Simulation summary

| formula | symmetry | case | method | remark | result |
|---|---|---|---|---|---|
| amorphous In-Ga-Zn oxide (In:Ga:Zn = 2:1:2) | - | Ga atom (with a share of the trapped electrons; neighbours O at 1.91, 1.96 and 1.99 Å; nearest metal Ga at 2.54 Å; 1.62 Å from the defect) at an O vacancy (charge 0; the missing O was bonded to 1 In and 2 Ga; nearest metals Ga at 1.6 Å, Ga at 1.6 Å, In at 2.7 Å, Ga at 3.2 Å and Zn at 3.3 Å) | HSE06 on r²SCAN geometries | such values missed their lab check; a learned potential made the glass | ⁷¹Ga quadrupolar coupling constant C_Q 21.7 MHz; asymmetry parameter η of the electric field gradient tensor 0.74 |
| a-InGaZnO4 (low density, 5.53 g/cc) | - | In atom (bonded to 6 O; 3.78 Å from the defect) at an O vacancy holding two H (charge 0; as two H on metals; the missing O was bonded to 2 In and 2 Zn; nearest metals In at 2.0 Å, Zn at 2.2 Å, In at 2.3 Å, Zn at 2.5 Å and Zn at 3.5 Å) | LAK on r²SCAN geometries | such values missed their lab check, which had only other elements; a learned potential made the glass | ¹¹⁵In NQCC (C_Q) 139 MHz |
| TaSi2 | P6222 | interstitial Pt | PBEsol on r²SCAN geometries | not checked against measurements | heat of solution of Pt from bulk platinum 2.78 eV |
| dissociative electron capture by Ir(SiH3)(CO) in the gas phase giving Ir(CO) + SiH3⁻ | - | - | r²SCAN-D4//ωB97X-D3(BJ) | not checked against measurements; includes a large, rough spin-orbit shift | reaction threshold energy from thermochemistry at 0 K 1.58 eV |
| silanol-terminated SiO2 (α-cristobalite, (101) face) with 4.9 single ≡Si–OH sites per nm² | - | C atom (in CH3AlCl; bonded to 3 H and Al) of the adsorbed product of the step O-H* + AlMe2Cl → O-AlMeCl* + CH4, adsorption density 0.61 nm⁻² | r²SCAN+rVV10 | the product may have lower forms | minimum bond distance r_min(C–H) 1.09 Å; distance from C to its farthest bonded H neighbor 1.10 Å; carbon–aluminum bond length 1.94 Å; height h above the top non-H atom of the adsorbate-free slab 2.0 Å |
| CoH(PF3)4 adsorbed on Co(0001) | - | - | r²SCAN+rVV10//rev-vdW-DF2 | the same calculation in rev-vdW-DF2 missed its lab check | Ead (negative = bound) -0.76 eV; formation energy relative to Co(s), HF(g), PH3(g) and H2(g) -9.19 eV |
| H2_ad → 2 H_ad on Ir(211) | - | - | harmonic transition-state theory on optB88-vdW//rev-vdW-DF2 | the same calculation in rev-vdW-DF2 missed its lab check on barriers; it probably has a faster way to split; the saddle is mainly another motion than the bond's breaking | 200 °C forward rate constant, log10(k/s⁻¹) 10.1; 300 °C forward rate constant, log10(k/s⁻¹) 10.3; 400 °C forward rate constant, log10(k/s⁻¹) 10.5; lg(k_rev/s⁻¹) at 300 °C, site-normalised, unit coverages 1.5; log10 of the reaction probability per gas-surface collision at 300 °C -1.1 |
| Al3Sc | Pm-3m | B bound to the Sc vacancy, boron with 4 Al and 1 Sc in its coordination shell | r²SCAN+rVV10 on rescaled r²SCAN geometries | not checked against measurements; a site further from the vacancy may bind it more | binding energy of interstitial boron to the vacancy excluding ZPE (positive for attraction) 0.03 eV; energy released when the vacancy captures an interstitial B atom (positive if exothermic, with r²SCAN zero-point correction) 0.06 eV |
| clean InP(110) | - | F atom (bonded to P of the surface) of reacted F2 (split into F (on P) and F (on In)), adsorption density 0.68 nm⁻² | PBEsol ΔSCF on r²SCAN+rVV10 geometries | not checked against measurements; other products may be lower | F 1s core-level shift (CLS) from F bonded to F in the free F2 molecule -6.12 eV |
| wurtzite AlN with Zn on 16.7% of the cation sites and Hf on 16.7% of the cation sites | - | (0001) film at -1% biaxial strain, one quasi-random Al32Zn8Hf8N48 cell | DFT-LDA | not checked against measurements | κ⊥ (static, perpendicular to c, fixed strain) 9.78; κ33 (static, fixed strain) 13.08 |
| clean (0001) surface of AlN with aluminum adatoms in a 2×2 pattern | - | reaction NH3(g) → NH2* + H* (dissociative adsorption; NH2 goes to the Al rest atom and H to the Al adatom) at an adatom and the nearest rest atom (bare Al and bare Al), in-plane supercell area of 1.00 nm² | HSE06-D3(BJ)//r²SCAN+rVV10 | r2SCAN+rVV10 missed its lab check on barriers | intrinsic activation energy (adsorbed state to transition state) 1.04 eV; TS energy relative to isolated reactants -1.15 eV; reverse barrier 0.94 eV |
| polar orthorhombic (Pca21) ZrO2 with Sn on 6.25% of the cation sites | - | stress-free, one quasi-random Zr30Sn2O64 cell | GGA-PBEsol | not checked against measurements | orientationally averaged ε∞ 5.50 |
| Sc/F co-substituted polar orthorhombic HfO2, Sc at 6.25% of the cation sublattice and F at 3.12% of the anion sublattice | - | zero stress, single Hf30Sc2O62F2 SQS, homogeneous polarization switching via Pbcm, O ions crossing the cation planes | GGA-PBEsol | not checked against measurements | ferroelectric switching energy barrier 159.7 meV per formula unit; relative energy of the reversed state (initial state = 0, dopants not redistributed) 0.0 meV per formula unit; spontaneous polarisation along c, taken as half the switched charge 66.1 μC/cm2 |
| bare (111) face of Pt | - | one impact of a neutral 6.8 eV Xe atom, incident axis tilted 30° from the surface normal, two top-layer Pt atoms 1.73 and 1.21 Å off axis, slab T = 0 K | r²SCAN molecular dynamics | not checked against measurements; one trajectory, not a mean | KE of reflected Xe 2.45 eV; fraction of incident energy retained by the reflected Xe 36.1 %; outgoing angle of the reflected xenon atom with respect to the surface normal 47 °; total scattering angle of reflected Xe with respect to the incident beam direction 103 ° |
| interstitial B at the coincidence interface of tetragonal MoSi2(110) with β-Si3N4(0001) | - | A = 0.53 nm² per solute, coincidence lattice of 3:1 surface meshes, azimuthal rotation 29.9°, Si3N4 strained by 3.1% and 2.8% | GGA-PBEsol | the same calculation in r2SCAN missed its lab check; an idealized interface, with no sites tried inside the Si3N4; the fracture surfaces are metastable; includes a transfer of charge that parted faces wouldn't have | Rice-Wang strengthening energy per solute atom (positive = strengthening, negative = embrittling), solute remaining on the Si3N4 surface 0.54 eV |
| baddeleyite (O2Zr) | - | N in an interstitial position, charge +2, spin 1/2, about C1 symmetry, nucleus: O with 1 N at 1.36 Å and 3 Zr at 2.26 to 2.44 Å, 1.36 Å from the atom with the most spin | r²SCAN on HSE06 geometries | in a test radical the isotropic part was over 25% off the all-electron value | isotropic part of the ¹⁷O hyperfine tensor -22.4 MHz; ¹⁷O axial hyperfine parameter b with A∥ = a + 2b -22.6 MHz |